H/Si(001)-(2×1), H-covered everywhere but the reaction site, reaction Cl* + H* → HCl(g) (recombinative desorption; both atoms leave one Si atom) with both atoms from the first of two neighbouring top atoms that aren't dimerised (SiH-Cl and GeH-H), in-plane supercell area 2.36 nm²; transition-state theory on r2SCAN+rVV10 (remark: this method missed its lab check on barriers); log10 k (k in s⁻¹) at 400 °C: -5.7; log10 k (k in s⁻¹) at 600 °C: -1.2; log10 k (k in s⁻¹) at 800 °C: 1.7; log10 k (k in s⁻¹) at 1000 °C: 3.6